[rev-vdW-DF2] solid Fe(C11H16N)2 (C11H16N has SMILES c1cc[c-](CN2CCCCC2)c1), molecular crystal, space group P21/c, 2 formula units per primitive cell (remark: this method missed its lab check on differences between like compounds): change in zero-point energy on sublimation = -2.5 kJ/mol
[rev-vdW-DF2] solid Ga(C5H7O3)3 (C5H7O3 has SMILES COC(=O)C=C(C)[O-]), molecular crystal, space group P-1, 2 formula units per primitive cell, hypothetical packing copied from the Al analogue (remark: this method missed its lab check on differences between like compounds): change in zero-point energy on sublimation = -5.5 kJ/mol